crystal, case, method, remark, result
Si–H bond cleavage in the silicon cluster model Si(SiH3)3-H by H2F3⁻ in aqueous solution, "3 extra explicit H2O, [etchant] = 1 M, associative pathway", ωB97M-V/C-PCM//B3LYP-D4, this method missed its lab check; the change with temperature is unreliable, "log₁₀(k_TST/s⁻¹) per bond (80 °C, [etchant] = 1 M) -3.0"
aqueous cleavage of the In-N bond of [In(OH)3-NH2]⁻ (a cluster model of InN in an alkali) by water, "model with 3 extra explicit waters, bond hydrolysis in pure water", PBE0-D3(BJ)/SMD//B3LYP-D4, "this method missed its lab check; the change with temperature is unreliable; the metal has fewer neighbors than in many solids, so may react far more easily than its film; the metal may hold too few waters; ωB97M-V's barriers on metals are below measured ones", lg(k/s⁻¹) per bond from Eyring theory in pure H2O at 80 °C 9.1; lg(k/s⁻¹) per bond from Eyring theory in pure H2O at 160 °C 9.9
"aqueous Si–O bond cleavage by H2O, assisted by H3PO4, in the low-k organosilicate model cluster Si(CH3)(OH)2-OSiH3", "3 extra explicit H2O, [etchant] = 1 M, associative pathway", r2SCAN-D4/SMD//B3LYP-D4, this method missed its lab check; the change with temperature is unreliable, "log₁₀(k_TST/s⁻¹) per bond (80 °C, [etchant] = 1 M) -1.8; log₁₀(k_TST/s⁻¹) per bond (160 °C, [etchant] = 1 M) -0.8"
aqueous cleavage of the B-O bond of [B(OH)F2-OSiH3]⁻ (a cluster model of borosilicate glass) by water, "3 further explicit waters, in pure water, dissociative path", ωB97M-V/C-PCM//B3LYP-D4, "this method missed its lab check; the change with temperature is unreliable; rough, as its top isn't a saddle", lg(k/s⁻¹) per bond from Eyring theory in pure H2O at 80 °C -3.9; lg(k/s⁻¹) per bond from Eyring theory in pure H2O at 160 °C -2.2
the aqueous cleavage of the Si-N bond of Si(OH)3-NH2 (a cluster model of silicon nitride) by HF with H3O⁺, "3 further explicit waters, etchant at 1 mol/L, its parts already together, associative path", PBE0-D3(BJ)/SMD//B3LYP-D4, this method missed its lab check; the change with temperature is unreliable; ωB97M-V's Si-N barriers are far below those from measured etch rates, log10 of the per-bond transition state theory rate in s⁻¹ at 80 °C with 1 M preformed etchant complex 8.9
"reaction Si(OH)3-OGa(OH)2(H2O) + HF + H3O⁺ (aqueous Si–O cleavage, Ga silicate cluster model)", "3 extra explicit H2O, [preassociated etchant] = 1 M, associative mechanism", ωB97M-V/C-PCM//B3LYP-D4, "this method missed its lab check; the change with temperature is unreliable; the metal has fewer neighbors than in many solids, so may react far more easily than its film; the metal may hold too few waters; forms with a further bridge, which can be much lower, were left out", log10 of the per-bond transition state theory rate in s⁻¹ at 80 °C with 1 M preformed etchant complex 3.8
wet-etch step in which aqueous HF and H3O⁺ together break the Si-O bond of SiH2(OSiH3)-OSiH3 (a cluster representing HSQ), "3 extra explicit H2O, [preassociated etchant] = 1 M, associative mechanism", LC-ωPBE-D3(BJ)/SMD//B3LYP-D4, this method missed its lab check; the change with temperature is unreliable, log10 of the per-bond transition state theory rate in s⁻¹ at 80 °C with 1 M preformed etchant complex 1.4
the aqueous cleavage of the Ga-O bond of Ga(OH)2(H2O)-OGa(OH)2(H2O) (a cluster model of Ga2O3) by Cl⁻, "3 further explicit waters, etchant at 1 mol/L, a path on which the metal first binds the new group", PBE0-D3(BJ)/SMD//B3LYP-D4, "this method missed its lab check; the change with temperature is unreliable; the metal has fewer neighbors than in many solids, so may react far more easily than its film; the metal may hold too few waters; ωB97M-V's barriers on metals are below measured ones; forms with a further bridge, which can be much lower, were left out", "log₁₀(k_TST/s⁻¹) per bond (80 °C, [etchant] = 1 M) 8.6"
aqueous cleavage of the Si-N bond of Si(SiH3)(NH2)2-NHSiH3 (a cluster model of silicon-rich nitride) by OH⁻, "3 extra explicit H2O, [etchant] = 1 M, associative pathway", ωB97M-V/C-PCM//B3LYP-D4, this method missed its lab check; the change with temperature is unreliable; ωB97M-V's Si-N barriers are far below those from measured etch rates, "log₁₀(k_TST/s⁻¹) per bond (80 °C, [etchant] = 1 M) 2.9"
wet-etch step in which aqueous OH⁻ and N(CH3)4⁺ together break the Si-O bond of the SiO2 model Si(OSiH3)2F-OSiH3, "3 extra explicit H2O, [preassociated etchant] = 1 M, associative mechanism", LC-ωPBE-D3(BJ)/SMD//B3LYP-D4, this method missed its lab check; the change with temperature is unreliable, log10 of the per-bond transition state theory rate in s⁻¹ at 80 °C with 1 M preformed etchant complex 5.0
the aqueous oxidation of the In-As bond of In(OH)2(H2O)-AsH2 (a cluster model of InAs) by H2O2 with H3O⁺, "3 further explicit waters, etchant at 1 mol/L, its parts already together, multistep oxidation", ωB97M-V/C-PCM//B3LYP-D4, "this method missed its lab check; the change with temperature is unreliable; B3LYP-D4 and ωB97M-V disagree, so the saddle may be misplaced; probably too high, as this functional overestimates saddles with a long O-O bond; the metal has fewer neighbors than in many solids, so may react far more easily than its film; the metal may hold too few waters; ωB97M-V's barriers on metals are below measured ones", log10 of the per-bond transition state theory rate in s⁻¹ at 80 °C with 1 M preformed etchant complex -8.4
"aqueous Si–O bond cleavage by H2O, assisted by H3PO4, in the low-k organosilicate model cluster Si(CH3)(OH)2-OSi(OH)3", "direct reaction in 1 M etchant without forming an adduct, 3 extra explicit solvent waters", r2SCAN-D4/SMD//B3LYP-D4, this method missed its lab check; the change with temperature is unreliable, "log₁₀(k_TST/s⁻¹) per bond (80 °C, [etchant] = 1 M) 0.0; log₁₀(k_TST/s⁻¹) per bond (160 °C, [etchant] = 1 M) 0.2"
Ga–P bond cleavage in Ga(OH)2(H2O)-PH2 (a cluster model of GaP) by H3PO4 in aqueous solution, "explicit solvation by 3 further H2O, 1 mol dm⁻³ etchant, mechanism in which the metal first coordinates the new ligand", LC-ωPBE-D3(BJ)/SMD//B3LYP-D4, "this method missed its lab check; the change with temperature is unreliable; the metal has fewer neighbors than in many solids, so may react far more easily than its film; the metal may hold too few waters; ωB97M-V's barriers on metals are below measured ones", "log₁₀(k_TST/s⁻¹) per bond (80 °C, [etchant] = 1 M) 4.2; log₁₀(k_TST/s⁻¹) per bond (160 °C, [etchant] = 1 M) 5.7"
"aqueous cleavage of the Ge-Si bond of GeH-Si at a corner of a ten-atom cage cut from silicon and capped with H, as on a (111) face, with Si elsewhere (a cluster model of SiGe) by water", "pure water, 3 explicit water molecules added, direct reaction, no adduct formed", r2SCAN-D4/SMD//B3LYP-D4, this method missed its lab check; the change with temperature is unreliable; ωB97M-V's barriers for Ge and SiGe are far above those from measured etch rates, lg(k/s⁻¹) per bond from Eyring theory in pure H2O at 80 °C -16.5; lg(k/s⁻¹) per bond from Eyring theory in pure H2O at 160 °C -12.5
the aqueous cleavage of the Si-O bond of Si(CH3)(OH)2-OSi(OH)3 (a cluster model of a low-k organosilicate) by HF, "3 further explicit waters, etchant at 1 mol/L, associative path", ωB97M-V/C-PCM//B3LYP-D4, this method missed its lab check; the change with temperature is unreliable, "log₁₀(k_TST/s⁻¹) per bond (80 °C, [etchant] = 1 M) -0.7"
HF2⁻-induced splitting of Si(GeH3)(OH)2-GeH3 (SiGe model cluster) at its Si–Ge bond under aqueous conditions, "3 extra explicit H2O, [etchant] = 1 M, associative pathway", PBE0-D3(BJ)/SMD//B3LYP-D4, this method missed its lab check; the change with temperature is unreliable; ωB97M-V's barriers for Ge and SiGe are far above those from measured etch rates, "log₁₀(k_TST/s⁻¹) per bond (80 °C, [etchant] = 1 M) 2.9"
"aqueous cleavage of the Ga-O bond of Ga(OH)2(H2O)-OIn(OH)2(H2O) (a cluster model of an oxide of In, Ga, Zn or Sn, such as IGZO or ITO) by HF2⁻", "explicit solvation by 3 further H2O, 1 mol dm⁻³ etchant, mechanism in which the metal first coordinates the new ligand", ωB97M-V/C-PCM//B3LYP-D4, "this method missed its lab check; the change with temperature is unreliable; rough, as its top isn't a saddle; the metal has fewer neighbors than in many solids, so may react far more easily than its film; the metal may hold too few waters; ωB97M-V's barriers on metals are below measured ones; forms with a further bridge, which can be much lower, were left out", "log₁₀(k_TST/s⁻¹) per bond (80 °C, [etchant] = 1 M) 11.1"
HF2⁻ attack on cluster-modeled low-k organosilicate (SiF3-CH3) in water with Si-C bond rupture, "no further explicit waters, etchant at 1 mol/L, associative path", LC-ωPBE-D3(BJ)/SMD//B3LYP-D4, "this method missed its lab check; the change with temperature is unreliable; with so few waters the separated reactants lie too high, so the etchant seems too reactive", "log₁₀(k_TST/s⁻¹) per bond (80 °C, [etchant] = 1 M) -4.9"
hydrolytic cleavage of the germanium–silicon bond of the SiGe model compound Ge(SiH3)(OH)2-SiH3 by H2O in an aqueous medium, "associative route in pure H₂O, 3 explicit waters in addition to the reactants", DLPNO-CCSD(T)/CBS//B3LYP-D4 plus ωB97M-V/SMD solvation, this method missed its lab check; the change with temperature is unreliable; ωB97M-V's barriers for Ge and SiGe are far above those from measured etch rates, lg(k/s⁻¹) per bond from Eyring theory in pure H2O at 80 °C -14.4; lg(k/s⁻¹) per bond from Eyring theory in pure H2O at 160 °C -11.0
Si–O bond cleavage in Si(OSiH3)(OH)2-OH (a cluster model of SiO2) by HF in aqueous solution, "3 extra explicit H2O, [etchant] = 1 M, associative pathway", ωB97M-V/C-PCM//B3LYP-D4, this method missed its lab check; the change with temperature is unreliable, "log₁₀(k_TST/s⁻¹) per bond (80 °C, [etchant] = 1 M) 1.2"
the aqueous oxidation of the Si-Ge bond of SiH2(GeH3)-GeH3 (a cluster model of SiGe) by H2O2 with NH3, "3 further explicit waters, etchant at 1 mol/L, its parts already together, multistep oxidation", r2SCAN-D4/SMD//B3LYP-D4, this method missed its lab check; the change with temperature is unreliable; ωB97M-V's barriers for Ge and SiGe are far above those from measured etch rates, log10 of the per-bond transition state theory rate in s⁻¹ at 80 °C with 1 M preformed etchant complex 3.1
Si–H bond-breaking reaction of silicon with HF in aqueous media (cluster model: Si(SiH3)(OH)2–H), "3 extra explicit H2O, [etchant] = 1 M, associative pathway", LC-ωPBE-D3(BJ)/SMD//B3LYP-D4, this method missed its lab check; the change with temperature is unreliable, "log₁₀(k_TST/s⁻¹) per bond (80 °C, [etchant] = 1 M) 1.2"
oxidation of the Si–Si bond in the silicon cluster model SiH2(OH)–SiH3 by aqueous peracetic acid, "3 extra explicit H2O, [etchant] = 1 M, multistep oxidation pathway", LC-ωPBE-D3(BJ)/SMD//B3LYP-D4, this method missed its lab check; the change with temperature is unreliable, "log₁₀(k_TST/s⁻¹) per bond (80 °C, [etchant] = 1 M) -3.8"
aqueous cleavage of the Si-N bond of Si(NHSiH3)2F-NHSiH3 (a cluster model of silicon nitride) by NH2OH (by its O), "3 extra explicit H2O, [etchant] = 1 M, associative pathway", LC-ωPBE-D3(BJ)/SMD//B3LYP-D4, this method missed its lab check; the change with temperature is unreliable; ωB97M-V's Si-N barriers are far below those from measured etch rates, "log₁₀(k_TST/s⁻¹) per bond (80 °C, [etchant] = 1 M) 1.4"
aqueous cleavage of the Si-O bond of Si(OH)2-O in the ring Si(OH)2O(Si(OH)2O)3 (a cluster model of SiO2) by H3PO4, "3 extra explicit H2O, [etchant] = 1 M, associative pathway", ωB97M-V/C-PCM//B3LYP-D4, this method missed its lab check; the change with temperature is unreliable, "log₁₀(k_TST/s⁻¹) per bond (80 °C, [etchant] = 1 M) 3.1; log₁₀(k_TST/s⁻¹) per bond (160 °C, [etchant] = 1 M) 2.6"
"Si(OSiH3)F2–OSiH3 + H2O (aqueous Si–O cleavage assisted by HF, SiO2 cluster model)", "3 extra explicit H2O, [etchant] = 1 M, associative pathway", r2SCAN-D4/SMD//B3LYP-D4, this method missed its lab check; the change with temperature is unreliable, "log₁₀(k_TST/s⁻¹) per bond (80 °C, [etchant] = 1 M) 3.4"
Si-C bond-breaking step in wet etching of low-k OSG (modeled by the Si(OH)3-CH3 cluster) by HF plus H3O⁺ in water, "3 extra explicit H2O, [preassociated etchant] = 1 M, associative mechanism", r2SCAN-D4/SMD//B3LYP-D4, this method missed its lab check; the change with temperature is unreliable, log10 of the per-bond transition state theory rate in s⁻¹ at 80 °C with 1 M preformed etchant complex -9.9
aqueous oxidation of the Si-Si bond of SiF-Si across the dimer of a nine-atom cage cut from Si(100) and capped with H (a cluster model of silicon) by HO2⁻, "3 extra explicit H2O, [etchant] = 1 M, multistep oxidation pathway", ωB97M-V/C-PCM//B3LYP-D4, this method missed its lab check; the change with temperature is unreliable, "log₁₀(k_TST/s⁻¹) per bond (80 °C, [etchant] = 1 M) 3.7"
F⁻-induced Si–Ge bond scission in the SiGe model cluster SiF3-GeH3 in water, "3 extra explicit H2O, [etchant] = 1 M, associative pathway", LC-ωPBE-D3(BJ)/SMD//B3LYP-D4, this method missed its lab check; the change with temperature is unreliable; ωB97M-V's barriers for Ge and SiGe are far above those from measured etch rates, "log₁₀(k_TST/s⁻¹) per bond (80 °C, [etchant] = 1 M) 1.5"
"Ge(OSiH3)2(SiH3)-SiH3 + HF2⁻(aq) (Ge–Si cleavage, cluster model of SiGe under native oxide)", "3 extra explicit H2O, [etchant] = 1 M, associative pathway", LC-ωPBE-D3(BJ)/SMD//B3LYP-D4, "this method missed its lab check; the change with temperature is unreliable; rough, as its top isn't a saddle; ωB97M-V's barriers for Ge and SiGe are far above those from measured etch rates", "log₁₀(k_TST/s⁻¹) per bond (80 °C, [etchant] = 1 M) -12.2"
"aqueous cleavage of the In-O bond of In(OH)2(H2O)-OZn(OH)(H2O)2 (a cluster model of an oxide of In, Ga, Zn or Sn, such as IGZO or ITO) by HF with H3O⁺", "3 additional explicit water molecules, 1 M preassociated etchant, incoming ligand binds to the metal first", r2SCAN-D4/SMD//B3LYP-D4, "this method missed its lab check; the change with temperature is unreliable; the metal has fewer neighbors than in many solids, so may react far more easily than its film; the metal may hold too few waters; ωB97M-V's barriers on metals are below measured ones; forms with a further bridge, which can be much lower, were left out", log10 of the per-bond transition state theory rate in s⁻¹ at 80 °C with 1 M preformed etchant complex 6.9
aqueous cleavage of the Si-Si bond of SiH3-SiH3 (a cluster model of silicon) by HF with acetic acid, "1 M pre-complexed etchant, +3 explicit H2O, direct reaction, no adduct formed", LC-ωPBE-D3(BJ)/SMD//B3LYP-D4, this method missed its lab check; the change with temperature is unreliable, log10 of the per-bond transition state theory rate in s⁻¹ at 80 °C with 1 M preformed etchant complex -5.8